| formula | case | functional | result |
|---|---|---|---|
| first transition state in the aqueous cleavage of the Si-Ge bond of Si(GeH3)3-GeH3 (a cluster model of SiGe) by F⁻ with NH4⁺ | 3 further explicit waters, etchant at 1 mol/L, its parts already together, associative path; at this point: Si-F forms | B3LYP-D4/C-PCM | silicon–germanium separation along the bond to the leaving group 2.388 Å; imaginary frequency magnitude 102 cm^-1; Si-F distance (forming bond) 2.201 Å; forming bond–leaving group bond angle 85 ° |
| the first intermediate in the aqueous cleavage of the Si-Ge bond of Si(GeH3)(OH)F-GeH3 (a cluster model of SiGe) by F⁻ | 3 further explicit waters, etchant at 1 mol/L, associative path; at this point: adduct | B3LYP-D4/C-PCM | silicon–germanium separation along the bond to the leaving group 2.404 Å |